Simulation summary

When AlPtY in P-62m is calculated with PET-OMat-S (machine-learned potential), the shear modulus (Hill average) is 34.46 GPa, the Young's modulus (Hill average) is 93.30 GPa, the elastic constant C11 is 141.5 GPa, the elastic constant C12 is 73.45 GPa, the elastic constant C13 is 98.43 GPa and the elastic constant C33 is 137.8 GPa.
When perovskite rubidium manganese trifluoride (-1% (001) biaxial strain) is calculated with DFT-PBEsol, the volume is 14.7 Å³/atom.
When SnZnCSe in I2₁2₁2₁ is calculated with DFT-PBE, the lattice constant a is 5.237 Å, the lattice constant b is 5.326 Å, the lattice constant c is 11.41 Å, the density is 5.740 g/cm³, the mean distance to the nearest neighbour is 2.234 Å and the shortest distance from C to its first shell of neighbours is 2.059 Å.
When In6Al2N7P in Cm is calculated with DFT-r2SCAN, the computed band gap is 0.00 eV.